First-principles data

| Crystal | System | Functional | Remark | Core-level Ir 4f7/2 binding energy (from the Fermi level, calibrated to one measured line) [eV] | Core-level Ir 4f7/2 binding-energy shift (relative to the substrate's own line) [eV] |
|---|---|---|---|---|---|
| clean Ir(111) surface | surface Ir atom (bonded to 9 Ir, and to Br of the adsorbate; level with the adsorbate-free surface's top heavy atom; one of 3 alike) beside reacted HBr (split into Br (on Ir) and H (on Ir)), coverage 0.98 per nm² | RPBE ΔSCF on r2SCAN+rVV10 geometries | other products may be lower | 60.45 | -0.36 |